Computed values

β-Si3N4(0001) with 6.0 OH and 6.0 NH per nm², carrying the product of Mo(CO)6 → Mo(CO)5* + CO, reaction Mo(CO)5* + H2 → Mo(CO)4(H2)* + CO, 1.50 nm² cell; r2SCAN+rVV10 (remark: the slab has a lower form); Mo-H distance of the bond formed in the reaction, in the product geometry 2.03 angstrom
α-cristobalite SiO2(101) terminated by 4.9 non-geminal single silanol groups per nm², reaction O-Mo(NtBu)2(NMe2)* → O-MoH(NtBu)2* + MeN=CH2 (β-hydride elimination; following O-H* + Mo(NtBu)2(NMe2)2 → O-Mo(NtBu)2(NMe2)* + HNMe2; the grafted Mo is bonded to one O of the surface), 1.63 nm² cell; r2SCAN+rVV10; Mo–H distance for the bond formed in the reaction, in the product 1.73 angstrom